formula & space group & system & theory & strain-induced change in total energy [meV per atom] & average in-plane normal stress (+ tensile, − compressive) [GPa] \\
\hline
In2ScYN4 & C2/m & (001) plane strained biaxially by +2.4% & r²SCAN+rVV10 & 13.70 & 6.749 \\